According to r2SCAN, a Sn-for-Zn substitution in zinc selenide (ZnSe) (charge state +2) has a Sn-Se bond length (4 nearest Se atoms) of 2.56 Å and a spring constant along the Sn–Se axis for each of the 4 nearest Se atoms of 6.9 eV/Å².